| compound | symmetry | method | mixing enthalpy with respect to C2/m MgSbSe₂I and C2/m MgSbS₂I [meV/atom] |
|---|---|---|---|
| Mg2Sb2Se3SI2 | Cm | r²SCAN+SOC | 0.177 |